First-principles data

Calculations on 2H-TaS₂ with r2SCAN+rVV10 (remark: doubtful) yield a density of states within about 0.4 eV of the Fermi level of 0.593 states/eV per atom.
Calculations on TiGaAl (space group #109) with optB88-vdW (remark: doubtful: the average over energy may be far from the value at the Fermi level itself, and can even change the other way) yield a density of states within about 0.4 eV of the Fermi level of 0.432 states/eV per atom.
Calculations on Cd substituting for Ga (site 3 of 3) in Ga3AlN3P (space group P3m1) (1 in 12) with GGA-PBEsol yield a density of states within about 0.4 eV of the Fermi level of 0.067 states/eV per atom.
With r2SCAN+SOC, we obtain for Cu-site Pb in CuAl (space group #187) (sublattice concentration 1/18) a density of states within about 0.4 eV of the Fermi level of 0.307 states/eV per atom.
With WC, we obtain for Fe3Pt3SbAs2 (space group P-62m) a density of states within about 0.4 eV of the Fermi level of 1.044 states/eV per atom, a spin polarisation near the Fermi level of -57.26 % and a largest spin moment on one atom of 2.645 μB.
With LAK, we obtain for C-site P (next to 3 Si) in Sn₄Si₄C₅Ge₃ (space group #6) (x_P = 20%) a density of states within about 0.4 eV of the Fermi level of 0.204 states/eV per atom.
Calculations on W-site Ta (site 3 of 3) in ordered W₀.₆Mo₀.₄N (space group #8) (x_Ta = 16.7%) with AM05 (remark: doubtful: the cells may differ in a second way, such as a distortion that only some of them made, so their differences needn't come from the stated change) yield a density of states within about 0.4 eV of the Fermi level of 0.476 states/eV per atom.
With r2SCAN+D3(BJ), we obtain for WHfSe₄ (space group #1) a density of states within about 0.4 eV of the Fermi level of 0.467 states/eV per atom.
With GFN1-xTB (tight binding), we obtain for Mo₃SnS₈ (space group #187) (remark: doubtful: it relaxed to a cell whose proportions differ from the given one's by over 8%) a density of states within about 0.4 eV of the Fermi level of 0.043 states/eV per atom.
Calculations on Cu₂TlTe₂ (space group #139) with GGA-PBEsol yield a density of states within about 0.4 eV of the Fermi level of 0.344 states/eV per atom.
With GGA-PBE, we obtain for ordered Hf₀.₃₇₅Zr₀.₆₂₅N (space group #187) a density of states within about 0.4 eV of the Fermi level of 0.248 states/eV per atom.
Calculations on Au₂CoSn (space group #99) with DFT-LDA yield a density of states within about 0.4 eV of the Fermi level of 0.778 states/eV per atom, a spin polarisation near the Fermi level of -34.22 % and a largest spin moment on one atom of 0.837 μB.
Calculations on Mg4CoO5 (space group R-3m) with GGA-PBEsol yield a density of states within about 0.4 eV of the Fermi level of 0.236 states/eV per atom, a spin polarisation near the Fermi level of -99.44 % and a largest spin moment on one atom of 2.556 μB.
With GGA-PBE, we obtain for Ir-site Ni in LiBeIrCu (space group #216) (x_Ni = 25%) (remark: doubtful) a density of states within about 0.4 eV of the Fermi level of 0.294 states/eV per atom.
With GGA-PBE, we obtain for a neutral H interstitial in ordered W₀.₇₅Mo₀.₂₅Si₂ (space group #12) (36 atoms/cell) a density of states within about 0.4 eV of the Fermi level of 0.146 states/eV per atom.
With r2SCAN meta-GGA, we obtain for Nb₂O₃Se (space group #156) a density of states within about 0.4 eV of the Fermi level of 0.677 states/eV per atom.
With GGA-PBEsol, we obtain for Al₃S₄ (space group #227) (remark: doubtful) a density of states within about 0.4 eV of the Fermi level of 0.223 states/eV per atom.
With r2SCAN meta-GGA, we obtain for an atomically thin sheet of Ti₂Te₂P a density of states within about 0.4 eV of the Fermi level of 0.403 states/eV per atom.
Calculations on NbTi₃O₈ (space group #65) with optB88-vdW (remark: doubtful) yield a density of states within about 0.4 eV of the Fermi level of 0.359 states/eV per atom.
Calculations on Sn substituting for Sb (site 2 of 3) in In6PSb5 (space group P-3m1) (20% Sn) with GGA-PBE (remark: doubtful: the k-mesh, or the interpolation on it, may be too coarse) yield a density of states within about 0.4 eV of the Fermi level of 0.557 states/eV per atom.
Calculations on Ni-site Mn in CoNi₃Si₈ (space group #221) (sublattice concentration 1/6) with rSCAN yield a density of states within about 0.4 eV of the Fermi level of 0.227 states/eV per atom.
Calculations on a neutral Au antisite on the Sc site in ScAu₃ (space group #194) (24 atoms/cell) with AM05 yield a density of states within about 0.4 eV of the Fermi level of 0.475 states/eV per atom.
Calculations on In (space group #194) with GGA-PBE yield a density of states within about 0.4 eV of the Fermi level of 0.498 states/eV per atom.
Calculations on Se-site P in sudovikovite (PtSe₂) (+1.6% (0001) epitaxial strain, dopant fraction 1/18) with DFT-LDA yield a density of states within about 0.4 eV of the Fermi level of 0.256 states/eV per atom.
Calculations on Ge-site Bi (next to 1 Ge and 3 Sn) in SnGeSi (space group #156) (sublattice concentration 1/8) with r2SCAN+SOC (remark: doubtful) yield a density of states within about 0.4 eV of the Fermi level of 0.153 states/eV per atom.
Calculations on Ta-site Fe in a sheet of TaWSe₄ (sublattice concentration 1/6) with r2SCAN meta-GGA (remark: doubtful) yield a density of states within about 0.4 eV of the Fermi level of 0.271 states/eV per atom and a spin polarisation near the Fermi level of -21.69 %.
With r2SCAN meta-GGA, we obtain for a neutral Ga vacancy in Mo2GaC MAX phase (space group P63/mmc) (32-atom cell) a density of states within about 0.4 eV of the Fermi level of 0.535 states/eV per atom.
With GFN1-xTB (tight binding), we obtain for the neutral Ge vacancy (site 10 of 10) in SnGe₁₀Si (space group #6) (24 atoms/cell) a density of states within about 0.4 eV of the Fermi level of 0.305 states/eV per atom.
Calculations on C-site N in Nb₂C (space group #164) (x_N = 25%) with GGA-PBEsol yield a density of states within about 0.4 eV of the Fermi level of 0.456 states/eV per atom.
Calculations on an atomically thin sheet of ordered ZrVS₁.₅Se₂.₅ with DFT-LDA yield a density of states within about 0.4 eV of the Fermi level of 0.520 states/eV per atom, a spin polarisation near the Fermi level of 12.62 % and a largest spin moment on one atom of 0.460 μB.
With r2SCAN+SOC, we obtain for Hf-site W in HfZrCN (space group #160) (sublattice concentration 1/7) a density of states within about 0.4 eV of the Fermi level of 0.218 states/eV per atom.
Calculations on P-site Sb in antifluorite Ir₂P (sublattice concentration 1/8) with rSCAN yield a density of states within about 0.4 eV of the Fermi level of 0.317 states/eV per atom.